Computed values

cyclo[C(CHCH3)CHCHCHCH] adsorbed on Al-terminated NiAl(100) / detailed balance with unit sticking on RPBE//rev-vdW-DF2 (remark: the same calculation in rev-vdW-DF2 missed its lab check on binding energies) / log₁₀ of the desorption rate coefficient in s⁻¹ at 200 °C -1.7 / log₁₀ of the desorption rate coefficient in s⁻¹ at 300 °C 1.9 / log₁₀ of the desorption rate coefficient in s⁻¹ at 400 °C 4.3